CsCl-type TiRu (DFT-r2SCAN optimised crystal structure) was studied in r²SCAN + SOC, where its v_F (Fermi-surface average) equals 7.45 ×10⁵ m/s. Si(OEt)4 adsorbed on hydroxylated monoclinic HfO2(-111), with 2.3 terminal OH and 2.3 bridging OH per nm² (coverage 0.76 per nm², intact) was studied in rev-vdW-DF2//r²SCAN+rVV10 (remark: not checked against measurements), where its binding energy to the surface (negative if bound) equals -2.10 eV. An ordered monolayer of the phosphonic acid C7H9O3P (R-PO(OH)2 → RPO3H* + H*, R = benzyl, H* on a surface anion) on clean Cu₂O(111) surface (1-molecule cell, 3.23 molecules/nm²) was studied in optB88-vdW on rev-vdW-DF2 geometries (remark: not checked against measurements; a non-stoichiometric surface may be more stable; includes a rearrangement of the surface), where its reaction energy per molecule relative to the uncoated surface and gas-phase molecules (negative = favorable) equals -2.85 eV. Within DFT-r2SCAN, the Σ7 (321)[-111] symmetric tilt grain boundary in fcc Rh (remark: not checked against measurements) is found to have a work of separation (W_sep) of 4.01 J/m².